First-principles data

Compound, Symmetry, Functional, Result, observed
AgCaO2, Pmma, r2SCAN, Ag 4d partial density of states at the Fermi level per eV per Ag atom 0.32; Ca 3d partial density of states at the Fermi level per eV per Ca atom 0.011; O 2p partial density of states at the Fermi level per eV per O atom 0.24, -
B2F3Gd3O6, C2/c, r2SCAN, absolute difference between majority- and minority-spin VBM energies 0.01 eV; energy of the other spin channel's band edge above the conduction band minimum 0.20 eV, -
Pb3Pd2RhY2Yb, Amm2, r2SCAN, average Bader volume of Yb 16.4 Å³; average Bader volume of Y 15.9 Å³; average Bader volume of Rh 20.8 Å³; average Bader volume of Pd 25.8 Å³; average Bader volume of Pb 26.7 Å³, -
Br6Hg3Te2U, C2/m, r²SCAN+U, absolute difference between majority- and minority-spin VBM energies 0.40 eV; energy of the other spin channel's band edge above the conduction band minimum 0.10 eV, -
CuSbTe2, Pnma, r²SCAN+rVV10, me* along a 0.24 mₑ; effective electron mass in the b direction 0.46 mₑ; electron mass parallel to the c-axis 0.53 mₑ, -
Cr3MgO24S6, R3, r²SCAN+U, ΔHf -1.81 eV atom⁻¹, -
BeTe2Zn, Cm, r²SCAN+rVV10, ΔHf -0.48 eV atom⁻¹, -
Ba2CaCuF14Sb2, C2/c, r2SCAN, distance between the nearest copper and fluorine atoms 1.87 Å; distance between the nearest antimony and fluorine atoms 2.03 Å; distance between the nearest calcium and fluorine atoms 2.28 Å; distance between the nearest barium and fluorine atoms 2.62 Å, -
NbPdTe2, P2_1/c, r²SCAN+rVV10, electron occupation of the 4d subshell per palladium atom 9.2; DOS-weighted average of E − EF over occupied Pd 4d states -3.77 eV; electron occupation of the 4d subshell per niobium atom 4.3; DOS-weighted average of E − EF over occupied Nb 4d states -2.53 eV; electron occupation of the 5s subshell per tellurium atom 1.8; DOS-weighted average of E − EF over occupied Te 5s states -11.64 eV, -
NaFeVSe3, P21/m, r2SCAN, atomic volume 20.9 A^3/atom, -
Ru-1212 (Cu2GdO8RuSr2), P4/mbm, r2SCAN, bulk modulus B0 149 GPa, "Cu2GdO8RuSr2 (tetragonal): bulk modulus 147 GPa (Birch-Murnaghan fit to 32 GPa, B0' = 8.5, synchrotron XRD)"
Zn6Ga2Al, C2/m, r2SCAN, density of electronic states at εF 0.25 per eV per atom, -